A C atom (in C7H19HfN2O; bonded to 2 H, N and C; one of 2 alike) of the adsorbed product of the step O-Hf(NEtMe)3* + MeOH → O-Hf(NEtMe)2(OMe)* + HNEtMe (earlier: Hf(NEtMe)4 binds at O-H and loses NEtMe as HNEtMe) on α-cristobalite SiO₂(101) slab with single (Q3) silanols at a coverage of 4.9 nm⁻² (areal coverage of 0.61 per square nanometer) was studied in r²SCAN ΔSCF on r²SCAN+rVV10 geometries (remark: not checked against measurements; the product may have lower forms), where its C 1s binding energy shift relative to C bonded to 2 H, N and C in gas-phase Hf(NEtMe)4 equals -0.29 eV, its initial-state part of the C 1s shift (relative to C bonded to 2 H, N and C in gaseous Hf(NEtMe)4) equals 0.31 eV and its final-state (screening) part of the C 1s shift (relative to C bonded to 2 H, N and C in gaseous Hf(NEtMe)4) equals -0.60 eV.